Simulation summary

ZnHfZrN3 in Cm was studied in r2SCAN meta-GGA, where its mean atomic volume equals 13.3 Å3/atom.
CaHg<sub>3</sub>O<sub>2</sub> in C2/m was studied in r2SCAN meta-GGA, where its mass density equals 9.74 g/cm^3, its energy relative to competing phases equals 55 meV atom⁻¹ and its cohesive energy equals 2.75 eV atom⁻¹.
Within r2SCAN meta-GGA, Zr<sub>6</sub>GeSi in P-4 is found to have a mean E<sub>vac</sub> for a set of vacancies of 2.51 eV.
KInGe4Se10 in I-4 was studied in HSE06 hybrid DFT, where its calculated smallest direct band-gap energy E<sub>g</sub>,dir equals 2.87 eV and its calculated energy gap including spin-orbit interaction equals 2.61 eV.
Within derived from HSE06, and from the study of a defect (r2SCAN, against HSE06's band edges), a hydrogen interstitial in ZnScGaO<sub>4</sub> in P2/m is found to have a formation energy of H⁺ with the Fermi level at the H donor level of 2.31 eV.
CsRh<sub>4</sub>Pd<sub>4</sub>Zn<sub>2</sub>As<sub>4</sub> in P4/mmm was studied in r2SCAN+rVV10, where its mean atomic volume equals 17.9 Å3/atom.
The (0001) surface of HgSc2Se2S2 in P-3m1 was studied in r2SCAN+rVV10, where its ionization potential (IP) equals 6.78 eV.
Within the study of adsorption in the RPA (on RPBE's orbitals and r2SCAN's structures), the (001) surface of Zn2P2O7 in C2/c (sites: 1) is found to have an adsorption energy of H<sub>2</sub>O in the random phase approximation of -0.80 eV.
Within r2SCAN meta-GGA, the (0001) surface of Rh2InSn2 in P-3m1 (slab: large) is found to have a r²SCAN adsorption energy of H of -0.06 eV, a r²SCAN adsorption energy of S of -0.65 eV and an E<sub>ads</sub>(H) − E<sub>ads</sub>(S) (r2SCAN) of 0.59 eV.
Within RPBE, the (001) face of trivanadium tetrasulfide in C2/m is found to have a N adsorption energy (RPBE) of -0.55 eV.
Within SCAN, MgZn2Be2Te5 in I-4m2 is found to have a calculated smallest direct band-gap energy E<sub>g</sub>,dir of 1.89 eV.
La3SiN in Pm-3m (face: (1 0 0), rich: Si) was studied in r2SCAN meta-GGA, where its γ_(100) (most stable termination, Si-rich limit) equals 0.67 J/m^2 and its WF of the (100) termination with the lowest surface energy at the Si-rich chemical potential limit equals 2.27 eV.
The (112) face of TaPd<sub>2</sub>Pt in I4/mmm was studied in r2SCAN meta-GGA, where its r²SCAN adsorption energy of H equals -0.53 eV, its r²SCAN adsorption energy of N equals -0.55 eV and its E<sub>ads</sub>(H) − E<sub>ads</sub>(N) (r2SCAN) equals 0.02 eV.
Within r2SCAN+rVV10, PbGd<sub>4</sub>Se<sub>3</sub> in R-3m is found to have an average surface energy of the equilibrium crystal shape of 0.71 J/m^2, a dominant facet family's share of the equilibrium crystal shape (ECS) area of 100 %, a flatness of the equilibrium crystal habit of 1, an elongation of the equilibrium morphology of 1, a sphericity of the equilibrium crystal shape of 0.81 and a formation energy of a 5 nm nanoparticle of -1.523 eV atom⁻¹.
Within r2SCAN+rVV10, Ca<sub>2</sub>SnON<sub>2</sub> in P-3m1 is found to have a bulk modulus of 148 GPa.
The (103) face of NaNi<sub>2</sub>Ge<sub>2</sub> in I4/mmm (NM calculation) was studied in r2SCAN meta-GGA, where its surface energy per unit area equals 0.84 J/m^2.
K<sub>2</sub>SrIn<sub>3</sub>B<sub>4</sub>SbN<sub>4</sub> in P3m1 was studied in r2SCAN meta-GGA, where its mean atomic volume equals 22.8 Å3/atom.
Al<sub>14</sub>Sb<sub>17</sub> in R3m was studied in the study of doping limits (r2SCAN+rVV10, against HSE06's band edges), where its p-type doping limit above the VBM equals 0.23 eV, its n-type doping limit below the conduction band minimum equals -0.05 eV and its minimum of the electron and hole doping limits equals -0.05 eV.
Within r2SCAN meta-GGA, the (110) face of Zr<sub>2</sub>W<sub>3</sub>Re in Pmma is found to have an electron work function of 3.90 eV.
Within r2SCAN meta-GGA, the (4-3-11) face of Lu<sub>6</sub>MgPt<sub>7</sub> in R-3 is found to have a surface energy per unit area of 1.36 J/m^2.
Within r2SCAN meta-GGA, the (201) surface of PbGe12Si11O48 in C2 (remark: may be polar) is found to have a surface energy per unit area of 1.51 J/m^2.
Within r2SCAN+D4, LaGaC<sub>6</sub> in P6/mmm is found to have a calculated band-gap energy of 0.00 eV.
Ca<sub>5</sub>V<sub>3</sub>O<sub>13</sub> in P-6 was studied in r2SCAN+U, where its bulk modulus equals 69 GPa.
Within r2SCAN+rVV10, the (110) surface of Mg6Sb2Te3 in Imm2 is found to have a surface energy per unit area of 0.55 J/m^2.